DFT results

Q: What does r2SCAN+U give for HgCr2O4 (Fd-3m)?
A: The mean atomic spin moment of chromium including its induced spin density is 3 μ_B.

Task: estimate the r²SCAN result for CaCuO2 (P4/mmm).
Answer: mean atomic spin moment of copper including its induced spin density 0.56 μ_B

Task: estimate the r2SCAN+U result for NaCaVF6 (P4_2nm, #102).
Answer: mean atomic spin moment of vanadium including its induced spin density 2 μ_B

Task: estimate the r2SCAN+U+rVV10 result for RbMnPdCl6 (Cm).
Answer: mean atomic spin moment of manganese including its induced spin density 5 μ_B

Task: estimate the r2SCAN+U+rVV10 result for RbCuCl3 (C2/c, #15).
Answer: mean atomic spin moment of copper including its induced spin density 1 μ_B

Task: estimate the r²SCAN result for Ga4NbO8 (C2/m, #12).
Answer: mean atomic spin moment of niobium including its induced spin density 0.40 μ_B

Q: What does r2SCAN+U give for Na2CoCl4 (Pnma, #62) (remark: Some of its fitted couplings may be false, so none of these values can be relied on)?
A: The mean atomic spin moment of cobalt including its induced spin density is 3 μ_B.

Q: What does r²SCAN give for Zr2MnAg (P4/mmm, #123)?
A: The mean atomic spin moment of manganese including its induced spin density is 2.06 μ_B.

Q: What does r2SCAN+U+rVV10 give for V2O3(OH)2 (C2/m)?
A: The mean atomic spin moment of vanadium including its induced spin density is 1 μ_B.

Q: What does r2SCAN+U+rVV10 give for TlCdFeCl5 (C2/c, #15)?
A: The mean atomic spin moment of iron including its induced spin density is 4 μ_B.

Task: estimate the r²SCAN result for NaMnSb (P4/nmm).
Answer: mean atomic spin moment of manganese including its induced spin density 4.61 μ_B

Q: What does r²SCAN give for Sr2FeSbO6 (I4/m, #87)?
A: The mean atomic spin moment of iron including its induced spin density is 4.92 μ_B.

Task: estimate the r²SCAN result for Gd(TeO3)F (P2_1/m, #11).
Answer: mean atomic spin moment of gadolinium including its induced spin density 7 μ_B

Q: What does r2SCAN+U give for FeRhF6 (P-31c)?
A: The mean atomic spin moment of iron including its induced spin density is 5 μ_B.

Task: estimate the r²SCAN result for Rb4IrO4 (C2/m, #12).
Answer: mean atomic spin moment of iridium including its induced spin density 3 μ_B

Q: What does r2SCAN+U+rVV10 give for CeCo2Cl8 (C2/c, #15)?
A: The mean atomic spin moment of cobalt including its induced spin density is 3 μ_B.

Task: estimate the r2SCAN+U result for perovskite MnSnO3 (Pnma, #62).
Answer: mean atomic spin moment of manganese including its induced spin density 5 μ_B

Task: estimate the r2SCAN+U result for AlCrF5 (Immm, #71).
Answer: mean atomic spin moment of chromium including its induced spin density 4 μ_B

Q: What does r²SCAN give for AlOsO4 (I41md)?
A: The mean atomic spin moment of osmium including its induced spin density is 2.45 μ_B.

Q: What does r2SCAN+U give for K2CrH2F8 (P21/c)?
A: The mean atomic spin moment of chromium including its induced spin density is 2 μ_B.

Task: estimate the r2SCAN+U result for CuIn2GeO6 (P1).
Answer: mean atomic spin moment of copper including its induced spin density 1 μ_B

Q: What does r²SCAN give for inverse spinel NiMn2O4 (Imma, #74)?
A: The mean atomic spin moment of nickel including its induced spin density is 1.89 μ_B.

Q: What does r²SCAN give for KTlAgF6 (C2, #5)?
A: The mean atomic spin moment of silver including its induced spin density is 1 μ_B.

Q: What does r²SCAN give for Y2CrMnSi2C (Cm, #8)?
A: The mean atomic spin moment of chromium including its induced spin density is 2.05 μ_B and the mean atomic spin moment of manganese including its induced spin density is 2.4 μ_B.

Task: estimate the r2SCAN+rVV10 result for Li2ReCl6 (R-3).
Answer: mean atomic spin moment of rhenium including its induced spin density 3 μ_B

Task: estimate the r2SCAN+U+rVV10 result for pyrochroite Mn(OH)2 (P-3m1, #164).
Answer: mean atomic spin moment of manganese including its induced spin density 5 μ_B

Q: What does r2SCAN+U give for beta-BaV2(P2O7)2?
A: The mean atomic spin moment of vanadium including its induced spin density is 2 μ_B.

Q: What does r2SCAN+U give for MnTiV4O12 (C2, #5)?
A: The mean atomic spin moment of manganese including its induced spin density is 5 μ_B.

Task: estimate the r²SCAN result for double perovskite Sr2YOsO6.
Answer: mean atomic spin moment of osmium including its induced spin density 2.89 μ_B

Q: What does r²SCAN give for CaAg2GaF8 (P2/m, #10)?
A: The mean atomic spin moment of silver including its induced spin density is 0.50 μ_B.

Task: estimate the r²SCAN result for La8Co3 (R-3).
Answer: mean atomic spin moment of cobalt including its induced spin density 0.23 μ_B

Task: estimate the r²SCAN result for Y3Co4Al4 (I-43m, #217) (remark: With all its spins parallel, the crystal lies 9.0 meV per spin above this order in r2SCAN, which is far less than in the model. So its spins don't follow the model, and none of these values can be relied on).
Answer: mean atomic spin moment of cobalt including its induced spin density 0.56 μ_B